Calculations on a Li substitutional on Al (Li_Al) in intermetallic TaCo2Al (space group Fm-3m, #225) (1/8 substitution) with DFT (r2SCAN) yield a density of states within about 0.4 eV of the Fermi level of 0.273 states/eV per atom, a spin polarisation near the Fermi level of 92.95 %, a net spin moment of the cell of 14 μB and a largest spin moment on one atom of 1.091 μB.